Calculated properties

compound & space group & case & theory & remark & result \\
\hline
indium monoarsenide (InAs) & - & Cd_In center, charge -1, no free-carrier scattering, 1e20 defects/cm³ & HSE06 (partly with r²SCAN force constants) + T-matrix and Boltzmann transport & the same calculation in r2SCAN missed its lab check on dopants that give free carriers; the defect's scattering is probably a little low & average inverse relaxation time for phonon-defect scattering at 0.5 THz 0.014 ns⁻¹; average inverse relaxation time for phonon-defect scattering at 1 THz 0.52 ns⁻¹; average inverse relaxation time for phonon-defect scattering at 1.5 THz 21 ns⁻¹; average inverse relaxation time for phonon-defect scattering at 2 THz 16 ns⁻¹ \\
beta-Ga2O3 & C2/m & Rh on Ga's site, octahedral Ga site, neutral, 1e20 defects/cm³ & PBEsol (partly with r²SCAN force constants) + T-matrix and Boltzmann transport & the same calculation in r2SCAN missed its lab check & average inverse relaxation time for phonon-defect scattering at 1.5 THz 0.56 ns⁻¹; average inverse relaxation time for phonon-defect scattering at 2 THz 2.0 ns⁻¹; average inverse relaxation time for phonon-defect scattering at 3 THz 7.8 ns⁻¹; average inverse relaxation time for phonon-defect scattering at 4 THz 22 ns⁻¹; average inverse relaxation time for phonon-defect scattering at 6 THz 30 ns⁻¹ \\
monoclinic hafnium(IV) oxide & P2_1/c & Fe_i center, charge +2, 2 unpaired electrons, no free-carrier scattering, 1e20 defects/cm³ & PBEsol (partly with r²SCAN force constants) + T-matrix and Boltzmann transport & the same calculation in r2SCAN missed its lab check on dopants that give free carriers; the defect's scattering is probably a little low; leaves out scattering by the defect's spin or reorientation; the host's anharmonic force constants fit less well than usual; sensitive to a small gap between the defect's levels & average inverse relaxation time for phonon-defect scattering at 1.5 THz 4.2 ns⁻¹; average inverse relaxation time for phonon-defect scattering at 2 THz 13 ns⁻¹; average inverse relaxation time for phonon-defect scattering at 3 THz 59 ns⁻¹; average inverse relaxation time for phonon-defect scattering at 4 THz 79 ns⁻¹; average inverse relaxation time for phonon-defect scattering at 6 THz 110 ns⁻¹; average inverse relaxation time for phonon-defect scattering at 8 THz 93 ns⁻¹ \\
C & Fd-3m & interstitial Li, neutral, 1 unpaired electron, 1e20 defects/cm³ & r²SCAN + T-matrix and Boltzmann transport & this method missed its lab check; leaves out scattering by the defect's spin or reorientation & average inverse relaxation time for phonon-defect scattering at 4 THz 0.14 ns⁻¹; average inverse relaxation time for phonon-defect scattering at 6 THz 0.77 ns⁻¹; average inverse relaxation time for phonon-defect scattering at 8 THz 2.8 ns⁻¹; average inverse relaxation time for phonon-defect scattering at 12 THz 24 ns⁻¹; average inverse relaxation time for phonon-defect scattering at 16 THz 100 ns⁻¹; average inverse relaxation time for phonon-defect scattering at 24 THz 110 ns⁻¹ \\
IGZO (ZnInGaO4) & R3m & As_Zn center, ordered model, charge +3, no free-carrier scattering, 1e20 defects/cm³ & PBEsol (partly with r²SCAN force constants) + T-matrix and Boltzmann transport & the same calculation in r2SCAN missed its lab check on dopants that give free carriers; the defect's scattering is probably a little low; the real, disordered material conducts heat much less well & average inverse relaxation time for phonon-defect scattering at 0.5 THz 0.082 ns⁻¹; average inverse relaxation time for phonon-defect scattering at 1 THz 1.8 ns⁻¹ \\
bixbyite In2O3 & Ia-3 & Cr on In's site, C2-symmetric In site, neutral, 3 unpaired electrons, 1e20 defects/cm³ & HSE06 (partly with r²SCAN force constants) + T-matrix and Boltzmann transport & the same calculation in r2SCAN missed its lab check; leaves out scattering by the defect's spin or reorientation & average inverse relaxation time for phonon-defect scattering at 0.5 THz 0.0076 ns⁻¹; average inverse relaxation time for phonon-defect scattering at 1 THz 0.12 ns⁻¹; average inverse relaxation time for phonon-defect scattering at 1.5 THz 0.61 ns⁻¹; average inverse relaxation time for phonon-defect scattering at 2 THz 2.0 ns⁻¹; average inverse relaxation time for phonon-defect scattering at 3 THz 15 ns⁻¹; average inverse relaxation time for phonon-defect scattering at 4 THz 37 ns⁻¹ \\
wurtzite beryllium monoxide & - & C_Be center, charge -2, C relaxed off the site, like an interstitial beside a vacancy, no free-carrier scattering, 1e20 defects/cm³ & PBEsol (partly with r²SCAN force constants) + T-matrix and Boltzmann transport & the same calculation in r2SCAN missed its lab check on dopants that give free carriers; the defect's scattering is probably a little low & average inverse relaxation time for phonon-defect scattering at 3 THz 5.5 ns⁻¹; average inverse relaxation time for phonon-defect scattering at 4 THz 28 ns⁻¹; average inverse relaxation time for phonon-defect scattering at 6 THz 270 ns⁻¹; average inverse relaxation time for phonon-defect scattering at 8 THz 210 ns⁻¹; average inverse relaxation time for phonon-defect scattering at 12 THz 200 ns⁻¹; average inverse relaxation time for phonon-defect scattering at 16 THz 190 ns⁻¹ \\
gallium mononitride (GaN) & - & Fe_i center, charge +1, 3 unpaired electrons, no free-carrier scattering, 1e20 defects/cm³ & r²SCAN + T-matrix and Boltzmann transport & this method missed its lab check on dopants that give free carriers; the defect's scattering is probably a little low; leaves out scattering by the defect's spin or reorientation & average inverse relaxation time for phonon-defect scattering at 1 THz 0.15 ns⁻¹; average inverse relaxation time for phonon-defect scattering at 1.5 THz 0.92 ns⁻¹; average inverse relaxation time for phonon-defect scattering at 2 THz 3.7 ns⁻¹; average inverse relaxation time for phonon-defect scattering at 3 THz 45 ns⁻¹; average inverse relaxation time for phonon-defect scattering at 4 THz 140 ns⁻¹; average inverse relaxation time for phonon-defect scattering at 6 THz 90 ns⁻¹ \\
beta-trisilicon tetranitride & P6_3/m & As_Si center, charge -3, As relaxed off the site, like an interstitial beside a vacancy, no free-carrier scattering, 1e20 defects/cm³ & r²SCAN + T-matrix and Boltzmann transport & this method missed its lab check on dopants that give free carriers; the defect's scattering is probably a little low; this method makes the pure crystal's conductivity far too high & average inverse relaxation time for phonon-defect scattering at 2 THz 2.0 ns⁻¹; average inverse relaxation time for phonon-defect scattering at 3 THz 170 ns⁻¹; average inverse relaxation time for phonon-defect scattering at 4 THz 190 ns⁻¹; average inverse relaxation time for phonon-defect scattering at 6 THz 200 ns⁻¹; average inverse relaxation time for phonon-defect scattering at 8 THz 230 ns⁻¹; average inverse relaxation time for phonon-defect scattering at 12 THz 200 ns⁻¹ \\
B3 aluminum monophosphide & - & Fe_Al center, neutral, 5 unpaired electrons, 1e20 defects/cm³ & HSE06 (partly with r²SCAN force constants) + T-matrix and Boltzmann transport & the same calculation in r2SCAN missed its lab check; leaves out scattering by the defect's spin or reorientation & average inverse relaxation time for phonon-defect scattering at 1 THz 0.096 ns⁻¹; average inverse relaxation time for phonon-defect scattering at 1.5 THz 0.58 ns⁻¹; average inverse relaxation time for phonon-defect scattering at 2 THz 2.5 ns⁻¹; average inverse relaxation time for phonon-defect scattering at 3 THz 54 ns⁻¹; average inverse relaxation time for phonon-defect scattering at 4 THz 78 ns⁻¹; average inverse relaxation time for phonon-defect scattering at 6 THz 57 ns⁻¹ \\
zinc telluride (ZnTe) & - & Al_Zn center, charge +1, no free-carrier scattering, 1e20 defects/cm³ & PBEsol (partly with r²SCAN force constants) + T-matrix and Boltzmann transport & the same calculation in r2SCAN missed its lab check on dopants that give free carriers; the defect's scattering is probably a little low & average inverse relaxation time for phonon-defect scattering at 0.5 THz 0.023 ns⁻¹; average inverse relaxation time for phonon-defect scattering at 1 THz 0.62 ns⁻¹; average inverse relaxation time for phonon-defect scattering at 1.5 THz 11 ns⁻¹; average inverse relaxation time for phonon-defect scattering at 2 THz 23 ns⁻¹ \\
indium monophosphide (InP) & - & C_i center, charge +2, no free-carrier scattering, 1e20 defects/cm³ & PBEsol (partly with r²SCAN force constants) + T-matrix and Boltzmann transport & the same calculation in r2SCAN missed its lab check on dopants that give free carriers; the defect's scattering is probably a little low; from a small supercell, whose images affect the defect strongly & average inverse relaxation time for phonon-defect scattering at 0.5 THz 0.74 ns⁻¹; average inverse relaxation time for phonon-defect scattering at 1 THz 190 ns⁻¹; average inverse relaxation time for phonon-defect scattering at 1.5 THz 61 ns⁻¹; average inverse relaxation time for phonon-defect scattering at 2 THz 67 ns⁻¹; average inverse relaxation time for phonon-defect scattering at 3 THz 49 ns⁻¹ \\
zinc monoxide (ZnO) & - & N_O center, charge +1, 2 unpaired electrons, no free-carrier scattering, 1e20 defects/cm³ & HSE06 (partly with r²SCAN force constants) + T-matrix and Boltzmann transport & the same calculation in r2SCAN missed its lab check on dopants that give free carriers; the defect's scattering is probably a little low; leaves out scattering by the defect's spin or reorientation; from a small supercell, whose images affect the defect strongly & average inverse relaxation time for phonon-defect scattering at 1.5 THz 80 ns⁻¹; average inverse relaxation time for phonon-defect scattering at 2 THz 81 ns⁻¹; average inverse relaxation time for phonon-defect scattering at 3 THz 76 ns⁻¹; average inverse relaxation time for phonon-defect scattering at 4 THz 53 ns⁻¹ \\
monoclinic ZrO2 & P21/c & B on Zr's site, charge -1, B relaxed off the site, like an interstitial beside a vacancy, no free-carrier scattering, 1e20 defects/cm³ & HSE06 (partly with r²SCAN force constants) + T-matrix and Boltzmann transport & the same calculation in r2SCAN missed its lab check on dopants that give free carriers; the defect's scattering is probably a little low; the host's anharmonic force constants fit less well than usual & average inverse relaxation time for phonon-defect scattering at 1.5 THz 7.3 ns⁻¹; average inverse relaxation time for phonon-defect scattering at 3 THz 110 ns⁻¹ \\